Simulation summary

Q: What does HSE06 give for cobalt replacing silicon (CoSi) in β-silicon carbide (3C polytype, charge -1, spin 2, about D2d symmetry, nucleus: Si with 4 C at 1.85 to 1.89 Å, 3.08 Å from the atom with the most spin, mean of 8 alike)?
A: The net spin within the atom's Voronoi cell is 0.015 electrons, the s-projected spin magnetization within the atom's PAW sphere is 0.001 electrons, the p-projected spin magnetization within the atom's PAW sphere is 0.001 electrons and the d-orbital spin population in the atom's PAW sphere is 0.006 electrons.

Task: estimate the HSE06 result for a strontium–fluorine defect pair (SrHf–FO) in monoclinic hafnium oxide (P2$_{1}$/c, #14) (charge 0, spin 1/2, on the O site with 3 Hf at a mean 2.08 Å, about C1 symmetry, nucleus: Hf with 7 O at 2.02 to 2.43 Å, 2.03 Å from the atom with the most spin) (remark: this charge is never the stable one).
Answer: net spin within the atom's Voronoi cell -0.015 electrons, s-projected spin magnetization within the atom's PAW sphere -0.001 electrons, p-projected spin magnetization within the atom's PAW sphere -0.001 electrons and d-orbital spin population in the atom's PAW sphere -0.015 electrons